First-principles data

compound	symmetry	system	functional	density of states N(E) averaged over approximately EF ± 0.2 eV [states/eV per atom]
rhombohedral AlRu4Ta2Ti(11-20) surface	R-3m, #166	6.5 Å film	WC	0.789
BaSr2Ga2Si2	-	(010) film, about 12 Å thick (on the ordered crystal's own axes), with Na for the outermost Ba	PBEsol	0.476